First-principles data

formula  system  theory  remark  EA [eV]
Bi2Sb2Se3TeS2  2D slab  HSE06@PBE  doubtful  4.88
WSSe  2D slab, ε_biax = -1% in plane  GGA-PBE  doubtful  3.99
Y2Se3 (diyttrium triselenide)  2D slab, lattice parameters set to Bi2Se3 values  MS2  -  4.51
Ti2S3Se  2D slab, -2% uniaxial strain along the shortest lattice vector  GGA-PBE  doubtful  5.91
TeI (tellurium(I) iodide)  2D slab  GGA-PBEsol  -  4.61
BiSbTe3  sheet, -1.5% uniaxial strain in its plane, at right angles to a shortest lattice vector  TPSS  -  4.20
In3GaSe3S  2D slab, ε_biax = -0.75% in plane  HSE  doubtful  4.09
InSbTe3  sheet, -1% biaxial strain in its plane  GGA-PBE  doubtful  4.46
WMoSe4  2D slab, ε_biax = +1% in plane  GGA-PBE  -  3.89
WSeTe  2D slab  DFT-LDA  doubtful  4.06
SnO  sheet, +4% uniaxial strain in its plane, at right angles to a shortest lattice vector, other dimensions held  GGA-PBEsol  -  3.00
ZrNCl  sheet, -1.2% biaxial strain in its plane  GGA-PBEsol  -  4.48
GaAlTe2  2D slab, ε_biax = +0.8% in plane  PBEsol+SOC  doubtful  3.76
Hf2Zr2Se3S5  2D slab, ε_biax = -1.5% in plane  GGA-PBE  -  5.26
Pt3Se4S2  2D slab  GGA-PBE  -  4.40
InSbSTe2  sheet  GGA-PBEsol  doubtful  4.89
GeSb2Se2Te2  2D slab, ε_biax = +1.2% in plane  DFT-LDA  doubtful  5.67
SnAs2Se2Te2  2D slab  rVV10  doubtful  4.53
SnPbF8  2D slab  GGA-PBE  doubtful  7.80
CdI2 (cadmium diiodide)  2D slab, ε_biax = +1% in plane  r²SCAN  -  3.80
ScInSb2Te6  2D slab  GGA-PBEsol  doubtful  4.78
SnBi2Se2Te2  2D slab  HSE  doubtful  4.46
GeSSe  2D slab  GGA-PBE  doubtful  5.93
GeNBr  2D slab, lattice parameters set to TiNBr values  GGA-PBE  -  5.28
Zr2Se3S  2D slab, ε_biax = +3% in plane  DFT-LDA  -  5.38
In6TeS5  2D slab  r2SCAN+rVV10  doubtful  4.21
Ga2SeS  sheet  r²SCAN  doubtful  3.74
ScSbSeTe2  sheet  HSE  doubtful  4.95
In3AlGa2Se6  2D slab  HSE06@PBE  doubtful  4.00
SnS2 (stannic sulfide)  2D slab  GGA-PBE  -  5.24
WSTe  2D slab  GGA-PBE  doubtful  3.85
SnSe2 (stannic selenide)  2D slab  r²SCAN  -  5.24